Calculated properties

When In3Al3P4As2 (P3m1) is calculated with HSE06 hybrid DFT, the calculated minimum direct band gap is 1.786 eV.
In the lab, Zn2SiO4 (willemite, R-3) shows a band gap of 5.4 eV. When Zn2SiO4 (I4/mmm) is calculated with HSE06 hybrid DFT, the calculated minimum direct band gap is 3.991 eV.